Simulation summary

Compound; Symmetry; System; Functional; Remark; Result; experiment
KAuCdS2; P2/c; uniaxial [100] strain of -0.5%; r2SCANh; -; computed smallest direct gap 3.403 eV; -
YSb2; P4/nmm; on the lattice of USb2; PBEsol; -; density of states within about 0.4 eV of the Fermi level 0.652 states/eV per atom; -
Pt3Hg5; Cmmm; at the lattice parameters of Pt3Ag5; r2SCAN-L; doubtful; density of states within about 0.2 eV of the Fermi level 0.290 states/eV per atom; -
SrCaV2O7; C2; -; r2SCANh; -; volume 15.4 Å³ per atom; -
CuCN; P6mm; under biaxial strain of +1.2% in the (11-20) plane; r²SCAN; -; "lattice constant a 3.406 Å; lattice constant c 4.841 Å; density 3.083 g/cm³; mean distance to the nearest neighbour 1.389 Å; shortest distance from N to its first shell of neighbours 1.166 Å; longest distance from N to its first shell of neighbours 1.166 Å"; unstrained CuCN (monoclinic): density = 2.9 g/cm³
WGeO4; Pnna; -; PBEsol; -; volume 13.0 Å³ per atom; -
PbCd2SnSe4; Pmmm; -; r²SCAN; -; volume 25.6 Å³ per atom; -
Pd3S; Cmcm; uniaxial [100] strain of -1.5%; HISS; -; volume 15.6 Å³ per atom; -
Mg4Pd3Cu; Cmmm; -; PET-MAD-S 1.6 (machine-learned potential); -; "transverse speed of sound in a polycrystal 2.146 km/s; elastic Debye temperature 287.5 K"; -
ZnIn2SnP4; Amm2; -; r2SCAN0; doubtful: it includes the strain energy of another functional's geometry; energy relative to the I-42m order 31.67 meV/atom; -
C22H32Te4; P-1; -; r2SCAN+D3(BJ)-ATM; -; computed smallest direct gap 0.887 eV; -
C34H16; P21/c; under biaxial strain of -0.75% in the (001) plane; SCAN+rVV10; -; mean electron mass 1.32 electron masses; -
HgGaN3O6; R3; -; SG4; -; mean electron mass 0.39 electron masses; -
C19H15NO6S4; P-1; at 0.5 GPa; DSH; -; computed smallest direct gap 2.609 eV; -
In3Al2As4Sb; R3m; -; MN15; -; computed band gap 1.86 eV; -
Pt2S3; R-3m; -; GFN1-xTB (tight binding); -; density of states within about 0.2 eV of the Fermi level 0.261 states/eV per atom; -
Mg3HgTi4N8; P1; -; r²SCAN; -; computed smallest direct gap 2.485 eV; -
beta-Al2TiO5; -; under biaxial strain of -1.2% in the (001) plane; HSE06; -; computed smallest direct gap 5.038 eV; -
UZr2O6; C2/m; -; OFR2; -; computed band gap 0.50 eV; -
Hg6STe5; P3m1; -; LDA; -; energy of formation -0.16 eV per atom; -
C7H7N5O2S; P-1; P = 6 GPa; rVV10; without LO-TO splitting; top optical phonon 3476 cm⁻¹; -
CaGeO3 wollastonite; -; under biaxial strain of +1.6% in the (001) plane; PET-OMAD-S (machine-learned potential); -; "energy relative to the unstrained cell 3.612 meV/atom; mean in-plane stress, positive in tension 2.465 GPa"; -
Ta3Nb4Co6; R-3m; -; MACE-MPA-0 (machine-learned potential); -; energy of formation -0.24 eV per atom; -
ScRu2BP; Cmcm; on the lattice of YRu2BP; r²SCAN; -; "density of states within about 0.2 eV of the Fermi level 0.505 states/eV per atom; shear modulus (Hill average) 54.93 GPa; Young's modulus (Hill average) 147.4 GPa; Poisson's ratio (Hill average) 0.342; longitudinal speed of sound in a polycrystal 5.979 km/s; transverse speed of sound in a polycrystal 2.929 km/s"; -